DFT results

Calculations on tetragonal Ru2YGe2(103) surface (space group I4/mmm, no. 139) (slab: large) with RPBE yield an Ead of O using RPBE of -0.823 eV.
Calculations on cubic GaSc3N(100) surface (space group Pm-3m, no. 221) with RPBE yield an Ead of O using RPBE of -3.44 eV.
Calculations on orthorhombic V3C(010) surface (space group Cmcm, no. 63) with RPBE yield an Ead of O using RPBE of -2.61 eV.
Calculations on orthorhombic Cu3Y2Si (space group Pmm2, no. 25) with RPBE yield an Ead of O using RPBE of -2.07 eV.